Calculated properties

The reaction HCOOH → CHO2* + H* (by C-H scission) on clean (111) facet of Cu (0.88 nm² supercell, gas pressure 10 Pa) was studied in transition-state theory on rev-vdW-DF2//r2SCAN+rVV10 (remark: this method missed its lab check on sticking probabilities; assumes that the H is carried off; with estimated vibrations), where its log10 of the net rate per site in s⁻¹, ignoring competing reactions (150 °C) equals -6.8, its log10 of the net rate per site in s⁻¹, ignoring competing reactions (250 °C) equals -5.3, its log10 of the net rate per site in s⁻¹, ignoring competing reactions (350 °C) equals -4.2 and its log10 of the net rate per site in s⁻¹, ignoring competing reactions (450 °C) equals -3.4. Within r2SCAN ΔSCF, an O atom (neighbours Ga at 1.94 Å (which has 5 O), In at 2.01 Å (5 O), In at 2.06 Å (4 O); 3.83 Å from the defect) at interstitial H (charge -1; as H on metal; nearest metals In at 1.9 Å, In at 1.9 Å, In at 2.8 Å, In at 3.0 Å and In at 3.3 Å) in amorphous ternary oxide containing indium and gallium in a mole ratio of 2 to 1 (remark: not checked against measurements; a learned potential made the glass; usually not the lowest form at this charge; includes a lasting rearrangement of the glass; without the cell's charged background, about 0.2 eV higher per unit of positive charge) is found to have a core-level O 1s binding-energy shift (relative to its element's mean in the defect-free film) of -0.32 eV. The Al_Ir + N_i defect complex in iridium in Fm3̄m (108-site supercell, pair separation 4.22 Å, 1 common host neighbor, N coordinated by 4 Ir) was studied in RPBE on rescaled r2SCAN geometries (remark: not checked against measurements; the interaction reaches far, so further shells and periodic images may matter), where its binding energy (positive if they attract) equals 0.076 eV. Within r2SCAN+rVV10//rev-vdW-DF2, niobium diphosphide in C2/m (remark: not checked against measurements) is found to have a formation energy (from solid Nb and black phosphorus) of -0.79 eV per atom. The band of the Mo-Cl stretch of Cl bonded to Mo (one mode per cell) at the reacting site after the step MoO2Cl2 → MoO2Cl* + Cl* on bare monoclinic HfO2(-111) (1.3 nm² cell) was studied in rev-vdW-DF2 (remark: not checked against measurements; the product may have lower forms), where its infrared intensity (per cell, field normal to the surface) equals 31 km/mol. A C atom (in C16H42N4Zr; bonded to 2 H, N and C; one of 8 alike) of reacted Zr(NEt2)4 (turned into C16H42N4Zr (with H2 from the slab, on O)) on α-cristobalite SiO₂(101) slab with single (Q3) silanols at a coverage of 4.9 nm⁻² (θ = 0.61 nm⁻²) was studied in PBEsol ΔSCF on r2SCAN+rVV10 geometries (remark: not checked against measurements; other products may be lower), where its core-level C 1s binding-energy shift (relative to C bonded to 2 H, N and C in gaseous Zr(NEt2)4) equals 0.68 eV. LaAu2Si2 in I4/mmm (r2SCAN structure) was studied in r2SCAN + spin-orbit coupling + Boltzmann transport with a constant relaxation time (remark: the same calculation in r2SCAN missed its lab check on Hall coefficients for a constant mean free path), where its ordinary weak-field Hall coefficient at 295 K (negative if electron-like) (field along a) equals 2.92 ×10⁻¹⁰ m³/C, its ordinary weak-field Hall coefficient at 295 K (negative if electron-like) (field along c) equals 0.654 ×10⁻¹⁰ m³/C and its ordinary weak-field Hall coefficient at 295 K (negative if electron-like) (averaged over directions) equals 2.17 ×10⁻¹⁰ m³/C. Within PBEsol, polar orthorhombic (Pca21) Hf0.5Zr0.5O2 with Y on 6.25% of the cation sites, compensating vacancies on 1.56% of the O sites and uncompensated vacancies on 1.56% of the O sites (stress-free, one quasi-random Hf15Zr15Y2O62 cell, single domain, axis 1 the long one and 3 along the polarization as counted from fluorite) (remark: not checked against measurements) is found to have a piezoelectric constant e33 of -1.49 C/m², a piezoelectric constant e31 of -1.21 C/m², a piezoelectric constant e32 of -1.49 C/m², a piezoelectric constant e15 of -0.20 C/m² and a piezoelectric constant e24 of 0.61 C/m². Within transition-state theory on HSE06-D3(BJ)//r2SCAN+rVV10, the reaction N-H* + HfCp(NMe2)3 → N-Hf(C5H5)(NMe2)2* + HNMe2 (HfCp(NMe2)3 = (cyclopentadienyl)tris(dimethylamido)hafnium) at a full inhibitor layer of methanesulfonic acid (bound by MeSO3H + NH2* → CH3SO3* + NH3; 3.4 per nm²), less one molecule per cell, on a-Si₃N₄ surface bearing 4.3 NH₂ groups and 4.3 NH groups per nm² (1.16 nm² supercell, gas pressure 10 Pa) (remark: not checked against measurements; its edge-sharing tetrahedra may be unusually reactive; no saddle was found; one patch of a glass that a learned potential made; the products lie above the transition state; the slab has a lower form; with estimated vibrations) is found to have a log10 of the reaction probability per collision (250 °C) of -18.5. P42/nmc tetragonal ZrO₂ containing 3.12% lanthanum and 3.12% niobium on the metal sites (zero pressure, one Zr₃₀LaNbO₆₄ SQS) was studied in HSE06 on r2SCAN+rVV10 geometries (remark: not checked against measurements), where its calculated band gap (counting any defect levels) equals 4.94 eV. Within r2SCAN with HSE06 band edges + a hydrogenic model with r2SCAN's band mass, Si_Al in wurtzite aluminum nitride (remark: the host's gap may be too narrow; this method missed its lab check) is found to have a transition level above valence band (+1/0) of 5.53 eV and a transition level below conduction band (+1/0) of 0.06 eV. Experiment gives AlN (P63mc) a defect level below the conduction band of 0.32 eV (for Si, donor, activation energy, Hall effect) and a defect level below the conduction band of 250 meV (for Si, donor). The reaction HfCp2Cl2 → Hf(C5H5)2Cl* + Cl* (HfCp2Cl2 = dichlorobis(cyclopentadienyl)hafnium) at a full inhibitor layer of (dimethylamino)trimethylsilane (bound by SiMe3(NMe2) → SiC5H14N* + ½ H2; 1.9 per nm²) on clean (0001) facet of Ru (A = 1.57 nm² per cell) was studied in r2SCAN+rVV10 (remark: not checked against measurements; an unconfirmed saddle; the inhibitors move aside, over an unknown barrier), where its transition-state energy (relative to the separated reactants) equals 0.03 eV, its activation barrier (from the adsorbed state) equals 0.60 eV and its shift of the transition-state energy by the inhibitor (inhibited less uninhibited surface, each at its best site) equals 2.28 eV. Ge_Al in Al₇BN₈ in Cm (atomically ordered alloy, substitution at the 4b Wyckoff site, 4 neighbouring N atoms, average site–N distance 1.88 Å) was studied in DD-RSH-CAM (remark: a lower state may be missing; this method missed its lab check), where its transition level above valence band (+1/-1) equals 4.58 eV and its transition level below conduction band (+1/-1) equals 1.33 eV. Within r2SCAN+rVV10 on rev-vdW-DF2 geometries, an ordered monolayer of the thiol C2H6S (R-SH → RS* + ½ H2, R = ethyl) on clean Au(111) single-crystal surface (remark: this kind of calculation missed its lab check; without the metal adatoms that real thiolates bind; without the herringbone reconstruction) is found to have a packing density with the lowest energy per molecule (out of 3.92, 4.58 and 5.49) of 4.58 molecules/nm². An O atom (bonded to 2 In and 1 Zn at 1.93 to 2.08 Å) in amorphous phase of InGaZnO₄ (270 K/ps quench) (quenched sample no. 6, free of defects) was studied in HSE06 on r2SCAN geometries (remark: such values missed their lab check; a learned potential made the glass), where its quadrupole coupling C_Q of ¹⁷O equals 5.15 MHz. N-doped amorphous In-Zn-O (one N_O, In:Zn = 2:1) (for EF at the conduction band minimum and ½N₂ and ½O₂ reservoirs, at the oxygen site formerly bound to indium at 2.04, 2.05 and 2.11 Å) was studied in HSE06 (relaxed in HSE06) (remark: a learned potential made the glass; not checked against measurements, and a related check on crystals missed; one site in one model), where its formation energy (charge 0) equals 4.75 eV and its formation energy (charge -1) equals 4.25 eV. Within rev-vdW-DF2//r2SCAN+rVV10, HNMe2 adsorbed on GaN(0001), with OH on three in four of the top Ga atoms and H2O on the rest (coverage 0.95 per nm², reacted: C2H8N (with H from the surface, unbound)) (remark: not checked against measurements; the slab has an unscreened polarization field; the surface is metastable, as it has a lower form; other products may be lower) is found to have a reactive adsorption energy from the gas (negative if exothermic) of -1.14 eV. an adlayer of tmeda on Si-terminated NiSi2(111) (1.54 nm² cell, tmeda: tetramethylethylenediamine) was studied in rev-vdW-DF2, where its work function (0.7 per nm²) equals 3.23 eV, its mean Bader charge per adsorbate (0.7 per nm²) equals 0.03 e, its work function (1.3 per nm²) equals 2.41 eV, its mean Bader charge per adsorbate (1.3 per nm²) equals -0.01 e, its work function (2.6 per nm²) equals 2.15 eV and its mean Bader charge per adsorbate (2.6 per nm²) equals -0.06 e. Li/P co-substituted wurtzite GaN with cation-site fractions of 8.33% Li and 8.33% P (zero pressure, one Ga₄₀Li₄P₄N₄₈ SQS) was studied in r2SCAN (remark: not checked against measurements), where its lattice constant a equals 3.166 Å and its lattice constant c equals 5.165 Å. Within HSE06 on r2SCAN geometries, an O atom (bonded to 4 In; to 3 In without the defect; 3.93 Å from the defect) at an O vacancy holding one H (charge +1; as H on metal; the missing O was bonded to 3 In and 1 Zn; nearest metals In at 2.0 Å, In at 2.2 Å, Zn at 2.2 Å, In at 2.7 Å and In at 3.5 Å) in amorphous In-Ga-Zn oxide (In:Ga:Zn = 5:1:3) (remark: such values missed their lab check; a learned potential made the glass) is found to have a quadrupole coupling C_Q of ¹⁷O of 3.77 MHz. a single MoS₂ layer (BcB) between a lower WS₂ layer (AbA) and an upper WS₂ layer (CbC) (anion positions in capital letters, lowest plane first, strained to remove the lattice mismatch) was studied in r2SCAN+rVV10 (remark: not checked against measurements), where its lattice constant equals 3.173 Å, its biaxial strain of the WS2 layer equals -0.02 %, its biaxial strain of the MoS2 layer equals 0.05 %, its interlayer binding energy (per interface) equals 22.21 meV/Å², its electrostatic potential step (vacuum above minus below) equals -55.6 mV and its out-of-plane 2D polarization (positive upward) equals -0.492 pC/m. An ordered monolayer of the carboxylic acid C19H38O2 (R-COOH → RCOO* + H*, R = octadecyl, H* on a surface anion) on bare Cu2O(111) (3.23 molecules per nm², 1 per cell) was studied in r2SCAN+rVV10 on rev-vdW-DF2 geometries (remark: not checked against measurements; a non-stoichiometric surface may be more stable; protons moved, so the layer isn't quite the equation's product; includes a rearrangement of the surface), where its reaction energy per molecule (from the uncoated surface and the gas, negative if favourable) equals -2.92 eV. Within LDA, wurtzite GaN doped with 12.5% Sc on the cation sites (zero pressure, one Ga₄₂Sc₆N₄₈ SQS) (remark: not checked against measurements) is found to have an electromechanical coupling kt² of 3.5 %. Within r2SCAN, an O atom (neighbours Ga at 1.87 Å (which has 3 O), Zn at 1.98 Å (4 O), In at 2.28 Å (5 O), In at 2.57 Å (6 O); 2.77 Å from the defect) at an O vacancy holding two H (charge 0; as two H on metals; the missing O was bonded to 2 Ga and 1 Zn; nearest metals Zn at 1.9 Å, Ga at 1.9 Å, Ga at 2.1 Å, Ga at 3.0 Å and Ga at 3.1 Å) in amorphous In-Ga-Zn oxide (In:Ga:Zn = 1:1:4) (remark: not checked against measurements; a learned potential made the glass; includes a lasting rearrangement of the glass; with the core hole its sign may differ) is found to have an initial-state O 1s binding-energy shift (relative to its element's mean in the defect-free film) of -0.03 eV and an initial-state O 1s binding-energy shift (relative to the same atom without the defect) of 0.40 eV. Within RPBE//r2SCAN+rVV10, the reaction HfCl* + 3 F* → Hf vacancy + HfF3Cl(g) at a top Hf atom (originally bonded to 6 F) on HfF4(100) (1.52 nm² cell) (remark: not checked against measurements) is found to have a desorption energy of the etch product of 0.66 eV. Within r2SCAN+rVV10, one H2 molecule in amorphous Si4O5N2 (at one cell's bottleneck, in a ring of 7 Si, 1 N and 6 O atoms, centred 1.79 Å from the nearest atom of the undisturbed glass, closest contact H to O 2.20 Å, at the transition state) (remark: a learned potential made the glass) is found to have a Bader charge of the molecule of 0.00 e, a bond length in the molecule of 0.736 Å, a largest displacement of an atom of the glass of 0.48 Å and a strain energy of the glass of 0.34 eV. Within RPBE//rev-vdW-DF2, CH₂CCHCCH₂ adsorbed on Si-terminated PtSi(011) (axes b < a < c) (remark: the same calculation in rev-vdW-DF2 missed its lab check) is found to have a formation energy (against CH4(g) and H2(g)) of 6.88 eV. Within r2SCAN+rVV10, an N atom (in C3H8N; bonded to 2 C, and to Ti of the surface) of the adsorbed product of the step Hf(NEtMe)4 → Hf(NEtMe)3* + NEtMe* on clean (100) surface of TiN (θ = 0.86 nm⁻²) (remark: the product may have lower forms) is found to have a shortest bond length N-C of 1.44 Å, a longest bond length N-C of 1.45 Å, a bond length N-Ti (to the surface) of 2.01 Å and a height above the adsorbate-free surface's top heavy atom of 2.2 Å. Zr-doped Sr₃Ti₂O₇ (Ruddlesden-Popper phase, 1 Ti replaced per 2 formula units) (stress-free, space group C2, the ideal Ruddlesden-Popper cell's axes a ≤ b) was studied in PBEsol (remark: not checked against measurements; its symmetry isn't settled; includes local shifts around the defects), where its mean polar displacement of Ti along a equals 0.000 Å, its mean polar displacement of Ti along b equals 0.000 Å and its mean polar displacement of Ti along c equals 0.007 Å. rhombohedral InGaZnO₄ (R3m) with W substituting for 11.1% of the In (1.4×10²¹ dopants per cm³) (Ga/Zn layer-ordered crystal, periodic neutral dopants on Cs sites, pristine r2SCAN cell, no SOC) was studied in LAK on r2SCAN geometries (remark: not checked against measurements; dopant states pin the Fermi level, so the carrier count is an estimate), where its Fermi level above the conduction band edge equals 0.788 eV. Within r2SCAN+rVV10, α-PbO2-type TiO2 with 1 Ca for Ti and 2 Ta for Ti in 16 formula units (lowest arrangement found, stress-free, space group C2) (remark: not checked against measurements; the α-PbO2-type cell's phonons weren't tested) is found to have a mean bond length of Ca of 2.229 Å, an effective coordination number of Ca of 5.8, a mean bond length of Ti of 1.936 Å, an effective coordination number of Ti of 5.4, a mean bond length of Ta of 1.981 Å and an effective coordination number of Ta of 5.6. V_O–H complex near the a-Al₂O₃/a-InGaZnO₄ interface (in the amorphous InGaZnO₄, 1.5 Å away from interface 1) was studied in HSE06 (remark: one site in one model; shallow levels aren't counted; the passivant doesn't stay bonded at the defect; a nearby site is lower; a lower state of another sort isn't counted), where its stable charge across the gap of amorphous InGaZnO4 equals 3 e.